DFT results

| formula | space group | case | theory | result |
|---|---|---|---|---|
| BaAgPb | Cmcm, orthorhombic | - | r2SCAN | DOS within ~0.4 eV of E_F 0.886 states/eV per atom |
| PtCu3 | I4/mmm, tetragonal | - | r²SCAN+SOC | cell volume per atom 12.5 Å3/atom |
| CuHg2GaTeS3 | Cm, monoclinic | - | r2SCAN | excess enthalpy over a mechanical mixture of I-42m CuHg2GaS4 and I-42m CuHg2GaTe4 24.14 meV per atom |
| CdAl2SnO6 | R3, rhombohedral | neutral point defect Cd(Al) (site 1 of 2), 40-atom cell | HSE06 | computed largest gap near E_F 3.163 eV; computed energy of the lowest unoccupied state relative to the highest occupied state 0.000 eV; M_tot per cell 1 μB; largest single-site spin moment (m_max) 0.132 μB |
| Hf3Co6B3Si2Ge | Fmm2 | - | HISS | computed VBM–CBM gap 0.00 eV |
| Ti3IrRh2 | P4/mmm, tetragonal | (101) face, 8.4 Å film | HSE06 | work function φ 3.58 eV |
| Ti12Mo2FeNi | Cmmm, orthorhombic | - | EAM (force field) | bulk elastic modulus 125 GPa |
| Sr2Pd2Ga | - | (100) film, about 10 Å thick (on the ordered crystal's own axes), with Ba for the outermost Sr | PBEsol | DOS within ~0.2 eV of E_F 0.580 states/eV per atom |